First-principles data

Mg4SnS5 (Immm, #71); DFT (r2SCAN); mass per unit volume: 3.253 g/cm3; avg. NN distance r_NN: 2.608 angstrom; lattice parameter along the a axis: 3.738 angstrom; b-axis length: 5.420 angstrom; c: 18.96 angstrom; S-site bond length averaged over the 6 nearest neighbours: 2.680 angstrom
LaAlSe2 (Pmn2_1, #31); DFT (PBEsol); polycrystalline transverse sound velocity: 2.652 km/s; θ_D^el: 306.1 K
Zn6TiO8 (Fm-3m, #225), +0.75% uniaxial deformation along [111]; DFT (PBEsol); softest optical mode frequency at q = 0 (negative if unstable): 56.23 cm-1; ε_∞ (isotropic average): 5.352; long-wavelength refractive index n_∞ averaged over polarisation directions: 2.313; extraordinary minus ordinary refractive index: 0.008
Al4AsSb3 (Pmm2, #25); LAK (remark: doubtful); harmonic mean of the directional hole effective masses: 0.234 m₀
CuTl3P2Te2 (P-4m2, #115); DFT (PBEsol); G_Hill: 19.59 GPa; Young's modulus (Voigt–Reuss–Hill average): 51.94 GPa; stiffness matrix element C11: 77.15 GPa; stiffness matrix element C12: 30.78 GPa; stiffness matrix element C13: 41.03 GPa; stiffness matrix element C33: 66.41 GPa
MoFe2GaN (P4/mmm); DFT (r2SCAN); D(E) averaged from about 0.2 eV below to about 0.2 eV above E_F: 0.445 states/eV per atom; spin polarization ratio near the Fermi energy: -83.45 %; largest local spin magnetic moment μ_spin: 2.246 μ_B
SrAlSi2 (P-3m1); DFT (r2SCAN); theoretical band gap: 0.00 eV
CsRbK2Cd4As4 (C2/m, #12), +1.2% uniaxial deformation along [001]; r2SCAN+D4 (remark: doubtful: the gap is so narrow that the bands may be crossed or inverted); theoretical lowest direct bandgap: 0.117 eV
MgZn2Sc2O6 (R3m, #160), keeping the MgZn2In2O6 lattice; DFT (PBEsol); static ε_r: 20.2
La4YSi2O12 (Cm, #8); DFT (PBEsol); theoretical band gap: 0.00 eV
SrYPt2Ga2 (P-3m1, #164); DFT (r2SCAN); volume per atom: 22.0 Å^3/atom
B3N2P (Imm2, #44); DFT (PBEsol); lattice parameter along the a axis: 2.772 angstrom; b-axis length: 8.397 angstrom; c: 3.940 angstrom; mass per unit volume: 3.310 g/cm3; avg. NN distance r_NN: 1.640 angstrom; shortest center-to-vertex distance in the P coordination polyhedron: 1.851 angstrom
Hf2S2SeTe (P3m1, #156); r2SCAN+rVV10; mass per unit volume: 6.937 g/cm3; avg. NN distance r_NN: 2.640 angstrom; lattice parameter along the a axis: 3.733 angstrom; c: 12.45 angstrom; Hf-site bond length averaged over the 6 nearest neighbours: 2.659 angstrom
AgBiSF2 (Cmcm, #63); WC (remark: doubtful: it includes the strain energy of another functional's geometry); heat of formation: -1.29 eV per atom
LiBeAs (P-6m2, #187); DFT (r2SCAN); heat of formation: 0.21 eV per atom
GeAsSe (Pnna, #52); r2SCAN+D3(BJ); softest optical mode frequency at q = 0 (negative if unstable): 25.35 cm-1